First-principles data

When MoCl₅ adsorbed on the α-cristobalite SiO₂ (101) surface with 2.4 OSiMe3 nm⁻² and 2.4 OH nm⁻² (molecularly adsorbed at 0.61 per nm²) is calculated with r²SCAN+rVV10 (remark: distant slab atoms move, so it may depend on the cell's size; one of several forms of this termination), the surface distortion energy is 0.72 eV, the adsorbate preparation energy is 0.40 eV, the E_int between the deformed adsorbate and surface is -1.93 eV, the E_ads,nl (nonlocal dispersion part of the adsorption energy) is -0.77 eV, the zero-point vibrational energy difference upon adsorption is 0.03 eV and the maximum harmonic frequency of the adsorbate is 415 1/cm. We ran DFT-r2SCAN on a Zn atom (bonded to 5 O; 2.34 Å from the defect) at interstitial H (charge +1; as a hydroxyl; nearest metals Zn at 2.3 Å, Ga at 2.4 Å, Zn at 2.8 Å, In at 3.0 Å and Ga at 3.1 Å) in InGaZnO₄ (amorphous) (remark: such values missed their lab check; a learned potential made the glass; the structure isn't a minimum in HSE06; includes a lasting rearrangement of the glass) and found that its C_Q(⁶⁷Zn) is -11.9 MHz and its electric-field-gradient (EFG) asymmetry η is 0.80.